First-principles data

InAlN2 (space group P3m1), -1.5% uniaxial strain along [0001]
functional: DFT-PBEsol
me*: 0.14 mₑ